Calculated properties

At the LC-ωPBE-D3(BJ)/SMD//B3LYP-D4 level, the aqueous cleavage of the Si-O bond of SiF2-O in the ring SiF2O(SiH2O)3 (a cluster model of SiO2) by HF with H3O⁺ (reactants plus 3 explicit H2O, preformed etchant complex conc. 1 M, associative mechanism) (remark: this method missed its lab check; in ωB97M-V/SMD it lies below a neighboring minimum, so is no barrier from that side) shows a Gibbs energy of the second transition state relative to the separated reactants (H transfer, 25 °C) of 47.8 kJ/mol and a Gibbs energy of the third transition state relative to the separated reactants (Si-O breaks, 25 °C) of 49.6 kJ/mol.
At the r2SCAN-D4/SMD//B3LYP-D4 level, the Ge-O bond-breaking step in wet etching of GeO2 (modeled by the GeCl(OH)2-OGeH3 cluster) by liquid water (model with 3 extra explicit waters, reacting associatively in pure water) (remark: this method missed its lab check; in ωB97M-V/SMD it lies below a neighboring minimum, so is no barrier from that side) shows a Gibbs energy of the second transition state relative to the separated reactants (H transfer, 25 °C) of 5.9 kJ/mol and a Gibbs energy of the third transition state relative to the separated reactants (H transfer, 25 °C) of -2.0 kJ/mol.
At the r2SCAN-D4/SMD//B3LYP-D4 level, the aqueous cleavage of the Ge-S bond of Ge(OH)3-SGeH3 (a cluster model of sulfur-passivated germanium) by HCl (reactants plus 3 explicit H2O, preformed etchant complex conc. 1 M, associative mechanism) (remark: this method missed its lab check; in ωB97M-V/SMD it lies below a neighboring minimum, so is no barrier from that side) shows a Gibbs energy of the second transition state relative to the separated reactants (Ge-S breaks, 25 °C) of 72.2 kJ/mol.
According to PBE0-D3(BJ)/SMD//B3LYP-D4, Si–N bond rupture upon H3PO4 attack on the silicon nitride model compound Si(NH2)F2-N(SiH3)2 in aqueous media (3 extra explicit H2O, [etchant] = 1 M, associative pathway) (remark: this method missed its lab check; in ωB97M-V/SMD it lies below a neighboring minimum, so is no barrier from that side) has a Gibbs energy of the second transition state relative to the separated reactants (2 H transfers, 25 °C) of 17.7 kJ/mol.
According to PBE0-D3(BJ)/SMD//B3LYP-D4, the aqueous cleavage of the Si-O bond of Si(CH=CH2)(OH)2-OSiH3 (a cluster model of a low-k film or a silane's monolayer) by HF (3 extra explicit H2O, [etchant] = 1 M, associative pathway) (remark: this method missed its lab check; in ωB97M-V/SMD it lies below a neighboring minimum, so is no barrier from that side) has a Gibbs energy of the second transition state relative to the separated reactants (H transfer, 25 °C) of 45.2 kJ/mol and a Gibbs energy of the third transition state relative to the separated reactants (Si-O breaks, 25 °C) of 44.0 kJ/mol.
According to ωB97M-V/C-PCM//B3LYP-D4, the Ga-As bond-breaking step in wet etching of GaAs (modeled by the Ga(OH)2(H2O)-AsH2 cluster) by liquid water (no further explicit waters, etchant at 1 mol/L, hydrolysis) (remark: this method missed its lab check; no saddle was found, so a constrained structure stands in for it; includes the metal's uptake of water; the metal may hold too few waters) has a Gibbs energy of the second transition state relative to the separated reactants (Ga-As breaks, 25 °C) of 81.5 kJ/mol.
At the r2SCAN-D4/SMD//B3LYP-D4 level, the B(OH)2-OSi(OH)3 + HF reaction in water (B–O cleavage, borosilicate glass cluster model) (3 extra explicit H2O, [etchant] = 1 M, associative pathway) (remark: this method missed its lab check; in ωB97M-V/SMD it lies below a neighboring minimum, so is no barrier from that side) shows a Gibbs energy of the second transition state relative to the separated reactants (H transfer, 25 °C) of 20.0 kJ/mol.
At the LC-ωPBE-D3(BJ)/SMD//B3LYP-D4 level, the breaking of the Si-N bond in a cluster model of SiCN, Si(NH2)3-N(CH3)SiH3, on reaction with HF2⁻ in the aqueous phase (3 extra explicit H2O, [etchant] = 1 M, associative pathway) (remark: this method missed its lab check; in ωB97M-V/SMD it lies below a neighboring minimum, so is no barrier from that side) shows a Gibbs energy of the second transition state relative to the separated reactants (H transfer, 25 °C) of 37.8 kJ/mol and a Gibbs energy of the third transition state relative to the separated reactants (H transfer, 25 °C) of 41.0 kJ/mol.
According to ωB97M-V/C-PCM//B3LYP-D4, the aqueous reaction in which H2O2 oxidizes GeF3-H at its Ge–H bond (reactants plus 3 explicit H2O, etchant conc. 1 M, multistep oxidative route) (remark: this method missed its lab check; in ωB97M-V/SMD it lies below a neighboring minimum, so is no barrier from that side) has a Gibbs energy of the second transition state relative to the separated reactants (H transfer, 25 °C) of 34.2 kJ/mol.
According to PBE0-D3(BJ)/SMD//B3LYP-D4, aqueous-phase scission of the silicon–germanium bond in SiH(GeH3)2-GeH3 (a molecular model for SiGe) by the F⁻ ion (3 extra explicit H2O, [etchant] = 1 M, associative pathway) (remark: this method missed its lab check; no saddle was found, so a constrained structure stands in for it) has a Gibbs energy of the second transition state relative to the separated reactants (Si-Ge breaks, 25 °C) of 90.9 kJ/mol.
At the PBE0-D3(BJ)/SMD//B3LYP-D4 level, the aqueous cleavage of the Ge-F bond of Ge(OH)3-F by water (3 further explicit waters, in pure water, associative path) (remark: this method missed its lab check; in ωB97M-V/SMD it lies below a neighboring minimum, so is no barrier from that side) shows a Gibbs energy of the second transition state relative to the separated reactants (H transfer, 25 °C) of 6.8 kJ/mol.
At the r2SCAN-D4/SMD//B3LYP-D4 level, Si–Ge bond cleavage in Si(GeH3)(OH)2-GeH3 (a cluster model of SiGe) by NH3 in aqueous solution (3 extra explicit H2O, [etchant] = 1 M, associative pathway) (remark: this method missed its lab check; in ωB97M-V/SMD it lies below a neighboring minimum, so is no barrier from that side; the vibrations don't confirm a saddle) shows a Gibbs energy of the second transition state relative to the separated reactants (Si-Ge breaks, 25 °C) of 68.3 kJ/mol.
According to DLPNO-CCSD(T)/CBS//B3LYP-D4 plus ωB97M-V/SMD solvation, the aqueous cleavage of the B-O bond of [B(OH)F2-OSiH3]⁻ (a cluster model of borosilicate glass) by acid hydrolysis with H3O⁺ (3 extra explicit H2O, [etchant] = 1 M, dissociative mechanism) (remark: this method missed its lab check; no saddle was found, so a constrained structure stands in for it) has a Gibbs energy of the second transition state relative to the separated reactants (B-O forms, 25 °C) of 49.6 kJ/mol.
According to PBE0-D3(BJ)/SMD//B3LYP-D4, the Si-O bond-breaking step in wet etching of SiO2 (modeled by the Si(OH)2F-OSiH3 cluster) by liquid water (model with 3 extra explicit waters, reacting associatively in pure water) (remark: this method missed its lab check; in ωB97M-V/SMD it lies below a neighboring minimum, so is no barrier from that side) has a Gibbs energy of the second transition state relative to the separated reactants (H transfer, 25 °C) of 42.8 kJ/mol.
According to ωB97M-V/SMD//B3LYP-D4, aqueous acid attack by H3O⁺ on cluster-modeled SiGe (GeH2(SiH3)-OH) with hydrolytic Ge-O bond rupture (3 extra explicit H2O, [etchant] = 1 M, associative pathway) (remark: this method missed its lab check; no saddle was found, so a constrained structure stands in for it) has a Gibbs energy of the second transition state relative to the separated reactants (Ge-O breaks, 25 °C) of 30.4 kJ/mol.
At the PBE0-D3(BJ)/SMD//B3LYP-D4 level, aqueous-phase silicon–nitrogen bond hydrolysis assisted by H3PO4 in silicon nitride modeled as the Si(NH2)(OH)2-N(SiH3)2 cluster (3 extra explicit H2O, [etchant] = 1 M, associative pathway) (remark: this method missed its lab check; in ωB97M-V/SMD it lies below a neighboring minimum, so is no barrier from that side) shows a Gibbs energy of the second transition state relative to the separated reactants (H transfer, 25 °C) of -0.3 kJ/mol.